Simulation summary

According to r²SCAN, SrCu10In in Pmmm has an In quadrupolar coupling magnitude of 260 MHz and a highest NQR transition frequency for In of 43.2 MHz.
At the r2SCAN+rVV10 level, Ba2Ir2GeSi in P4mm shows a mean atomic volume of 27.9 Å3/atom.
At the r²SCAN level, NbNiIn in F-43m shows a 11 component of the elastic stiffness tensor in Voigt notation of 271 GPa, a 12 component of the elastic stiffness tensor in Voigt notation of 88.7 GPa and a 44 component of the elastic stiffness tensor in Voigt notation of 64.5 GPa.
According to r²SCAN, YNi4As2 in P42/mnm has an Y 4d orbital occupancy per atom of 2.4, a Ni 3d orbital occupancy per atom of 8.9, a centroid of the occupied Ni 3d PDOS (EF = 0) of -1.96 eV, an As 4s orbital occupancy per atom of 1.5, a centroid of the occupied As 4s PDOS (EF = 0) of -12.49 eV and an As 4p orbital occupancy per atom of 3.8.